crystal & symmetry & case & functional & work function [eV] \\
\hline
monoclinic Cu$_7$Ho$_3$Si$_4$ & No. 12 & (111) surface & r²SCAN & 3.52 \\
Sc2ZnO & R-3m & (21-34) surface & r²SCAN & 3.14 \\
orthorhombic AgY$_2$Se & No. 63 & (101) surface & r²SCAN & 3.16 \\
Zr4O & R-3 & (10-11) surface & GGA-PBEsol & 3.32 \\
orthorhombic WVHf & No. 74 & (110) surface & r²SCAN & 3.68 \\
ErSi & Pnma & (110) surface & r²SCAN & 3.42 \\
monoclinic Cd$_2$Ti$_4$O & No. 12 & (100) surface & r²SCAN & 4.27 \\
monoclinic MoW$_3$Ta$_6$ & No. 11 & (31$\bar{1}$) surface & r²SCAN & 4.81 \\
rhombohedral SnLiTe$_2$ & No. 166 & (10$\bar{1}$7) surface & r²SCAN+rVV10 & 4.56 \\
monoclinic Pd$_9$Ba$_2$Sb$_3$ & No. 15 & (110) surface & GGA-PBEsol & 3.40 \\
monoclinic Ti$_5$N$_2$ & No. 15 & (310) surface & GGA-PBEsol & 3.67 \\
Ti2TcOs & Fm-3m & (211) surface & r²SCAN+rVV10 & 4.10 \\
cubic ZnNi$_2$Sb & No. 225 & (331) surface, ISPIN = 1 & r²SCAN & 4.70 \\
cubic Pt$_2$Pr & No. 227 & (331) surface & r²SCAN & 3.43 \\
TbPdGa2(010) surface & No. 63 & - & r²SCAN & 3.43 \\
hexagonal zirconium monoxide & - & (10$\bar{1}$1) surface & r²SCAN & 3.14 \\
Sc2Fe3Si & P63/mmc & (11-22) surface & r²SCAN & 3.69 \\
hexagonal Zr$_5$Tm & No. 189 & (30$\bar{3}$2) surface & r²SCAN & 3.42 \\
tetragonal Zr$_3$Si & No. 86 & (120) surface & r²SCAN & 3.63 \\
ZrTaOs & Imma & (101) surface & r²SCAN & 3.06 \\
triclinic Cu$_5$Pd$_4$Si & No. 2 & (02$\bar{1}$) surface & r²SCAN & 4.87 \\
tetragonal V$_5$Se$_4$ & No. 87 & (110) surface & GGA-PBEsol & 3.75 \\
monoclinic Ti$_5$ScN$_6$ & No. 12 & (131) surface & r²SCAN & 2.55 \\
Nb3Ge2 & P4/mbm & (211) surface & GGA-PBEsol & 4.28 \\